DFT results

| Compound | Space group | Method | Remark | Result |
|---|---|---|---|---|
| CsCrS2O8 | P-3 | GGA-PBEsol | - | C44 23.45 GPa; maximum site-projected spin moment 2.766 μB; MCA energy (positive for easy-axis anisotropy) 0.003 meV per atom; MAE per unit volume (positive for easy-axis anisotropy) 0.033 MJ/m³; m_L (most magnetic element) -0.040 μB; Poisson's ratio ν_H in the Hill approximation 0.188 |
| LaY4Sb5 | I4/m, #87 | MACE-MPA-0 (machine-learned potential) | - | C44 22.75 GPa; Poisson's ratio ν_H in the Hill approximation 0.250; polycrystalline longitudinal sound velocity 4.146 km s⁻¹; transverse sound velocity v_t of the polycrystalline aggregate 2.393 km s⁻¹; θ_D from the mean sound velocity 251.6 K |
| Zn5Se4Te | P3m1, #156 | Stillinger-Weber (force field) | - | C44 24.47 GPa; Poisson's ratio ν_H in the Hill approximation 0.315; polycrystalline longitudinal sound velocity 4.675 km s⁻¹; transverse sound velocity v_t of the polycrystalline aggregate 2.430 km s⁻¹; θ_D from the mean sound velocity 280.6 K |
| ScTa2In4 | I4/mmm | PET-MAD-S 1.6 (machine-learned potential) | - | C44 48.51 GPa; Poisson's ratio ν_H in the Hill approximation 0.275; polycrystalline longitudinal sound velocity 4.311 km s⁻¹; transverse sound velocity v_t of the polycrystalline aggregate 2.402 km s⁻¹; θ_D from the mean sound velocity 288.8 K |
| PtMgLiSb | F-43m, #216 | BLYP | - | C44 26.35 GPa; Poisson's ratio ν_H in the Hill approximation 0.401; polycrystalline longitudinal sound velocity 3.482 km s⁻¹; transverse sound velocity v_t of the polycrystalline aggregate 1.414 km s⁻¹; θ_D from the mean sound velocity 180.0 K |
| MnNi3La2Ge4 | P-4m2, #115 | PET-OMat-S (machine-learned potential) | - | C44 61.31 GPa; Poisson's ratio ν_H in the Hill approximation 0.295; polycrystalline longitudinal sound velocity 4.584 km s⁻¹; transverse sound velocity v_t of the polycrystalline aggregate 2.472 km s⁻¹; θ_D from the mean sound velocity 315.1 K |
| In2Rh | Fm-3m, #225 | AM05 | - | C44 32.31 GPa; Poisson's ratio ν_H in the Hill approximation 0.364; polycrystalline longitudinal sound velocity 4.101 km s⁻¹; transverse sound velocity v_t of the polycrystalline aggregate 1.896 km s⁻¹; θ_D from the mean sound velocity 231.6 K |
| MoCrTa2 | P4/mmm, #123 | MACE-MPA-0 (machine-learned potential) | - | C44 67.14 GPa; Poisson's ratio ν_H in the Hill approximation 0.341; polycrystalline longitudinal sound velocity 5.484 km s⁻¹; transverse sound velocity v_t of the polycrystalline aggregate 2.693 km s⁻¹; θ_D from the mean sound velocity 356.7 K |
| Ag2LiSbTe4 | I-42m | MACE-MPA-0 (machine-learned potential) | - | C44 10.15 GPa; Poisson's ratio ν_H in the Hill approximation 0.374; polycrystalline longitudinal sound velocity 2.621 km s⁻¹; transverse sound velocity v_t of the polycrystalline aggregate 1.177 km s⁻¹; θ_D from the mean sound velocity 122.0 K |
| CsCl-type LaIn | Pm-3m, #221 | r²SCAN | - | C44 40.20 GPa; Poisson's ratio ν_H in the Hill approximation 0.312; polycrystalline longitudinal sound velocity 3.457 km s⁻¹; transverse sound velocity v_t of the polycrystalline aggregate 1.808 km s⁻¹; θ_D from the mean sound velocity 191.8 K |
| Al3Ru4Ta | P4/mmm, #123 | PET-OMAD-S (machine-learned potential) | - | C44 113.4 GPa; Poisson's ratio ν_H in the Hill approximation 0.287; polycrystalline longitudinal sound velocity 5.980 km s⁻¹; transverse sound velocity v_t of the polycrystalline aggregate 3.271 km s⁻¹; θ_D from the mean sound velocity 453.6 K |
| Bi3Be4Na | R-3m, #166 | SevenNet-l3i5 (machine-learned potential) | doubtful: it relaxed to a cell whose proportions differ from the given one's by over 8% | C44 8.48 GPa; Poisson's ratio ν_H in the Hill approximation 0.380; polycrystalline longitudinal sound velocity 2.896 km s⁻¹; transverse sound velocity v_t of the polycrystalline aggregate 1.276 km s⁻¹; θ_D from the mean sound velocity 154.5 K |
| MoTi4N5 | I4/mmm, #139 | MACE-MPA-0 (machine-learned potential) | - | C44 90.15 GPa; Poisson's ratio ν_H in the Hill approximation 0.294; polycrystalline longitudinal sound velocity 8.566 km s⁻¹; transverse sound velocity v_t of the polycrystalline aggregate 4.626 km s⁻¹; θ_D from the mean sound velocity 721.0 K |
| Ni2PtCo | P4/mmm, #123 | EAM (force field) | - | C44 96.62 GPa; Poisson's ratio ν_H in the Hill approximation 0.359; polycrystalline longitudinal sound velocity 4.656 km s⁻¹; transverse sound velocity v_t of the polycrystalline aggregate 2.184 km s⁻¹; θ_D from the mean sound velocity 323.6 K |
| Mn3Co4 | R-3m, #166 | SevenNet-l3i5 (machine-learned potential) | - | C44 74.64 GPa; Poisson's ratio ν_H in the Hill approximation 0.364; polycrystalline longitudinal sound velocity 7.018 km s⁻¹; transverse sound velocity v_t of the polycrystalline aggregate 3.240 km s⁻¹; θ_D from the mean sound velocity 495.9 K |
| PtCo4Mo | F-43m, #216 | DFT-LDA | - | C44 147.6 GPa; maximum site-projected spin moment 0.584 μB; MCA energy (positive for easy-axis anisotropy) 0.000 meV per atom; MAE per unit volume (positive for easy-axis anisotropy) 0.000 MJ/m³; m_L (most magnetic element) 0.025 μB; Poisson's ratio ν_H in the Hill approximation 0.297 |